Computed values

Calculations on H2O* → OH* + H* on Mo(321) precovered with 1.2 C6H6/nm² (supercell area of 1.67 nm²) with optB88-vdW//rev-vdW-DF2 (remark: not checked against measurements) yield a reaction energy (each species adsorbed separately) of -1.66 eV.
With HSE06 ΔSCF on r2SCAN geometries, we obtain for an O atom (of a hydroxyl; neighbours Ga at 1.87 Å (which has 4 O), Ga at 1.88 Å (4 O); H at 1.089 Å; 1.09 Å from the defect) at interstitial H (charge -1; as a hydroxyl; nearest metals Ga at 2.4 Å, Ga at 2.4 Å, Ga at 2.5 Å, Ga at 2.7 Å and In at 2.9 Å) in In-Ga-O in the amorphous phase (In:Ga at. ratio 1:2) (remark: a learned potential made the glass; metals trap two of the electrons, and in HSE06 such forms are almost never as stable as charge +1; includes a lasting rearrangement of the glass; without the cell's charged background, about 0.2 eV higher per unit of positive charge) a core-level O 1s binding-energy shift (relative to its element's mean in the defect-free film) of 1.51 eV.